DFT results

Crystal & Method & Remark & log10(k1/s⁻¹), forward step, T = 200 °C & log10(k1/s⁻¹), forward step, T = 300 °C & log10(k1/s⁻¹), forward step, T = 400 °C & log10 of the reverse rate coefficient in s⁻¹ at 300 °C \\
\hline
surface reaction cyclo[C(CC)CHCHCHCH](a) → CHCHCHCHCCC(a) on the Mo(110) facet & harmonic transition-state theory on rev-vdW-DF2 & this method missed its lab check on barriers & 4.0 & 5.6 & 6.8 & 3.8 \\